DFT results

Q: What does r2SCAN+rVV10 give for BiInS (Pnma, No. 62)?
A: The shear modulus is 17.9 GPa, the tensile modulus is 45.1 GPa, the Poisson's ratio ν is 0.26, the density is 6.84 g/cm3, the bulk modulus is 28.9 GPa and the universal anisotropy index (5G_V/G$_R$ + K$_V$/K$_R$ − 6) is 1.3.

Q: What does r²SCAN give for La$_6$Zn$_5$Sn (Cmmm, No. 65)?
A: The mean atoms-in-molecules (AIM) basin volume for La is 25.8 Å3, the mean atoms-in-molecules (AIM) basin volume for Zn is 27.4 Å3 and the mean atoms-in-molecules (AIM) basin volume for Sn is 37.5 Å3.

Q: What does r²SCAN give for Gd$_2$Ir$_2$Be (Immm, No. 71)?
A: The nearest-neighbour Ir–Be distance is 2.36 Å and the nearest-neighbour Gd–Ir distance is 2.94 Å.

Task: estimate the r²SCAN result for Pd$_4$InSn (C2/m, No. 12).
Answer: DOS at the Fermi level (SOC included) 0.38 per eV per atom

Task: estimate the r2SCAN+rVV10 result for Cs$_6$SrCl$_8$ (R$\bar{3}$, No. 148).
Answer: mean Bader charge on cesium atoms 0.86 e, mean Bader charge on strontium atoms 1.61 e and mean Bader charge on chlorine atoms -0.84 e

Q: What does r²SCAN give for Sr3Au2Zn9 (Immm)?
A: The hyperbolic window width is 0.00 eV and the absorptive part ε$_2$ of the interband dielectric function averaged from 800 to 2500 nm is 49.

Q: What does r²SCAN give for Hf$_2$IrAu (P4/mmm, No. 123)?
A: The wavelength of the reflectance dip is 430 nm and the dip reflectance is 27 %.

Task: estimate the r2SCAN+rVV10 result for Tl$_3$BiPo (P2$_1$/m, No. 11).
Answer: ρλ figure of merit along the worst transport axis 298 ×10⁻¹⁶ Ω m²

Q: What does r²SCAN give for CsAc2F7 (Cmmm)?
A: The n-type DOS effective mass is 0.57 mₑ, the N$_c$ at 300 K is 1.1e+19 cm^-3, the energy separation to the next conduction band is 2.33 eV, the m$_h$ is 3.4 mₑ, the m$_h$* (DOS) is 12 mₑ and the hole effective density of states (Nv) at 300 K is 1.1e+21 cm^-3.

Q: What does r²SCAN give for ZrPd4As2 (P42/mnm)?
A: The ε$_1$ at 633 nm is -3.4 and the imaginary part of the dielectric function at 633 nm is 17.

Task: estimate the r2SCAN + spin-orbit coupling result for KTaSi$_3$O$_9$ (P$\bar{6}$c2, No. 188).
Answer: hole-band spin splitting 0.00 meV, split-off gap in the conduction band 0.18 eV and energy separation of the spin-split conduction bands 23 meV

Task: estimate the r²SCAN result for CrFe2Zn (Cmm2).
Answer: Drude plasma frequency 4.14 eV, root-mean-square Fermi velocity 3.78 ×10⁵ m/s, interconnect figure of merit ρλ 12.1 ×10⁻¹⁶ Ω m², ω$_p$,min 2.61 eV, largest principal plasma frequency 4.81 eV and best-axis ρλ 8.88 ×10⁻¹⁶ Ω m²

Task: estimate the r²SCAN result for Pd$_3$Ag$_4$Au$_4$ (Immm, No. 71).
Answer: formation energy -0.1 eV atom⁻¹

Q: What does r²SCAN give for Pd$_5$PtCu$_2$ (Pbam, No. 55)?
A: The Drude plasma frequency is 5.51 eV, the root-mean-square Fermi velocity is 3.96 ×10⁵ m/s, the interconnect figure of merit ρλ is 7.74 ×10⁻¹⁶ Ω m², the ω$_p$,min is 5.33 eV, the largest principal plasma frequency is 5.63 eV and the best-axis ρλ is 7.51 ×10⁻¹⁶ Ω m².

Task: estimate the r²SCAN result for Ti6BSe2 (P-62m).
Answer: Ti 3d orbital occupancy per atom 3.0, occupied Ti 3d band center relative to the Fermi level -1.99 eV, B 2p orbital occupancy per atom 2.8, occupied B 2p band center relative to the Fermi level -3.03 eV, Se 4p orbital occupancy per atom 4.5 and occupied Se 4p band center relative to the Fermi level -6.24 eV

Q: What does r²SCAN give for KNi$_2$Se$_3$ (R$\bar{3}$m, No. 166)?
A: The mean Bader charge on potassium atoms is 0.82 e, the mean Bader charge on nickel atoms is 0.38 e and the mean Bader charge on selenium atoms is -0.53 e.